First-principles data

a free-standing (001) film of 6 cation layers cut from monoclinic (P21/c) Hf0.5Zr0.5O2, Hf and Zr in alternate planes, with 2 × (O replaced by NH) on each face per 27 Å² cell | r2SCAN+rVV10 (remark: not checked against measurements) | diagonal component of the surface stress tensor along the 5.11 Å cell edge (tension positive): -1.49 N/m | in-plane surface stress normal to the 5.11 Å lattice vector (positive = tensile): 1.28 N/m | absolute off-diagonal component of the surface stress tensor, with one axis along the 5.11 Å cell edge: 3.25 N/m